DFT results

* GdCuZn2 (space group Cmcm): r²SCAN shear modulus 32 GPa, Young's modulus 85 GPa
* Ti3Sn2O10 (space group P-421m): HSE theoretical least direct gap 3.56 eV
* V12O29 (space group C2/m): r²SCAN+U density 3.58 g/cm³, energy above competing phases 31 meV/atom, states at Fermi level 0.08 per eV per atom
* Cd2Ru2O7 (space group Fd-3m), neutral oxygen-site vacancy: r²SCAN change of the net moment by a vacancy 0.00 μB
* Ba3CuGa2 (space group C2/c), (130) surface: r²SCAN surface energy 0.52 J/m²
* NbO(PO4) (space group P4/nmm): r²SCAN depth of the self-trapped hole's level 1.48 eV, hole self-trapping energy 0.419 eV
* Mg2V4O9 (space group Cc), (010) surface: r²SCAN+U adsorption energy of H on an anion -0.75 eV
* BaCd2Cl6 (space group P-31m): HSE theoretical least direct gap 5.57 eV